Simulation summary

Er5Si3 (P6_3/mcm) was studied in r2SCAN+rVV10 (remark: 4f moments left out), where its net spin moment equals 0.00 μB per atom. Nb2TiO7 (P1) was studied in HSE06, where its net spin moment equals 0.00 μB per atom. Within r2SCANh, Ga2Se5 (P21212) is found to have a net spin moment of 0.00 μB per atom. Lu2O2Se (P6_3/mmc) was studied in r2SCAN+rVV10, where its net spin moment equals 0.00 μB per atom.